a bilayer with LaOBr on top of PtSe2 was studied in r²SCAN+rVV10 with HSE06 band edges, where its conduction band step from PtSe2 to LaOBr equals 1.73 eV.
a bilayer with WSi2N4 on top of MgPSe3 was studied in r²SCAN+rVV10 with HSE06 band edges, where its conduction band step from MgPSe3 to WSi2N4 equals 0.546 eV.
Within r²SCAN+rVV10 with HSE06 band edges, a bilayer with LaOI on top of WTeS is found to have a conduction band step from WTeS to LaOI of 1.88 eV.
a bilayer with ZrSSe on top of PtTe2 was studied in r²SCAN+rVV10 with HSE06 band edges (remark: unreliable, as it has next to no gap), where its conduction band step from PtTe2 to ZrSSe equals -0.673 eV.
a bilayer with MoS2 on top of SiH was studied in r²SCAN+rVV10 with HSE06 band edges, where its conduction band step from SiH to MoS2 equals -1.53 eV.
a bilayer with SnO on top of HfS3 was studied in r²SCAN+rVV10 with HSE06 band edges, where its conduction band step from HfS3 to SnO equals 2.44 eV.
Within r²SCAN+rVV10 with HSE06 band edges, YOBr on MoSi2N4 is found to have a conduction band step from MoSi2N4 to YOBr of 1.41 eV.
In2Se3-tet on WSeS was studied in r²SCAN+rVV10 with HSE06 band edges, where its conduction band step from WSeS to In2Se3-tet equals 0.0228 eV.